Simulation summary

* Nb3Rh in Pm-3n, r2SCAN structure: r²SCAN + SOC average Fermi velocity 4.35 ×10⁵ m/s
* hexagonal Re2C in P63/mmc, at the r2SCAN equilibrium geometry: HSE06 average Fermi velocity 9.80 ×10⁵ m/s
* tetragonal LaRhAs in I41md, at the r2SCAN equilibrium geometry: r²SCAN + SOC average Fermi velocity 4.13 ×10⁵ m/s
* rock-salt LuTe in Fm-3m, r2SCAN structure: r2SCAN (remark: without dispersion, so weakly bound layers or chains may lie too far apart; the lattice has imaginary phonons at 295 K in one or more functionals) average Fermi velocity 8.80 ×10⁵ m/s
* orthorhombic BaNi2Si2 in Cmcm, r2SCAN-relaxed structure, b < a < c: PBEsol average Fermi velocity 4.86 ×10⁵ m/s
* tetragonal LaPdGa6 in P4/mmm, at the r2SCAN equilibrium geometry: PBEsol average Fermi velocity 7.44 ×10⁵ m/s
* tetragonal YCu2Si2 in I4/mmm, at the r2SCAN equilibrium geometry: r2SCAN average Fermi velocity 8.34 ×10⁵ m/s
* CrB-type SrGe, DFT-r2SCAN optimised structure, c0 < a0 < b0: PBEsol average Fermi velocity 5.28 ×10⁵ m/s
* orthorhombic LuNiAl2 in Cmcm, r2SCAN-relaxed structure, a < c < b: HSE06 average Fermi velocity 6.92 ×10⁵ m/s
* NiAs-type NbS, at the r2SCAN equilibrium geometry: PBEsol (remark: the lattice has imaginary phonons at 295 K in one or more functionals) average Fermi velocity 6.14 ×10⁵ m/s
* hexagonal LuIrSn in P-62m, at the r2SCAN equilibrium geometry: r²SCAN + SOC average Fermi velocity 4.48 ×10⁵ m/s
* hexagonal Zr2Ni12P7 in P-6, at the r2SCAN equilibrium geometry: LAK average Fermi velocity 2.03 ×10⁵ m/s
* cubic NiSbSe in P213, at the r2SCAN equilibrium geometry: HSE06 average Fermi velocity 4.76 ×10⁵ m/s
* Y2CuGe6 in Amm2, r2SCAN structure, axes b < a < c: r²SCAN + SOC average Fermi velocity 7.82 ×10⁵ m/s
* CuZr2S4 in Fd-3m, r2SCAN structure: HSE06 average Fermi velocity 5.31 ×10⁵ m/s
* orthorhombic Ru2Si in Pnma, r2SCAN-relaxed structure, b < a < c: HSE06 average Fermi velocity 4.21 ×10⁵ m/s
* orthorhombic La4C2Br5 in Immm, r2SCAN-relaxed structure, a < b < c: r2SCAN (remark: without dispersion, so weakly bound layers or chains may lie too far apart) average Fermi velocity 4.33 ×10⁵ m/s
* orthorhombic Pd3Be in Cmcm, r2SCAN-relaxed structure, a < c < b: r2SCAN average Fermi velocity 7.03 ×10⁵ m/s
* cubic Ni2Zn3Ge in Fd-3m, at the r2SCAN equilibrium geometry: HSE06 average Fermi velocity 7.90 ×10⁵ m/s
* C14 Laves phase CsNa2 in P63/mmc, at the r2SCAN equilibrium geometry: PBEsol average Fermi velocity 5.28 ×10⁵ m/s
* RbCu4Se3 in P4/mmm, r2SCAN structure: r²SCAN + SOC average Fermi velocity 3.26 ×10⁵ m/s
* LaIrIn2 in Cmcm, r2SCAN structure, axes a < c < b: PBEsol average Fermi velocity 5.23 ×10⁵ m/s
* YCoGa5 in P4/mmm, r2SCAN structure: r2SCAN average Fermi velocity 7.76 ×10⁵ m/s
* tetragonal HfCuGe2 in P4/nmm, at the r2SCAN equilibrium geometry: r2SCAN average Fermi velocity 6.71 ×10⁵ m/s